PBE0-D3(BJ)//ωB97X-D3(BJ) gives the gas-phase oxidative addition IrCl3 + SiH4 → IrH(SiH3)Cl3 (remark: the same calculation in ωB97M-V missed its lab check on activation energies; spin-contaminated; a lower saddle may exist; strong spin-orbit coupling is left out) a transition-state enthalpy at 298 K (relative to the separated reactants, singlet path, step 1 of 2) of 20.3 kJ/mol.